Simulation summary

## PdNiF₄ (P2₁/c, no. 14)
r²SCAN+U results
computed band gap: 1.49 eV

## SnAlPtIrHf₂Li₂(111̄) surface (Cc, no. 9)
r2SCAN results
remark: may be polar
surface energy: 1.75 J/m2

## Pd₃Cu₂Te₄ (P1, no. 1)
r²SCAN+rVV10 results
density: 7.98 g/cm³
energy above competing phases: 108 meV/atom
cohesive energy: 3.69 eV/atom
states at Fermi level: 0.45 per eV per atom

## SnCuOF₇ (P1, no. 1)
r²SCAN+rVV10 results
volume: 12.3 Å³/atom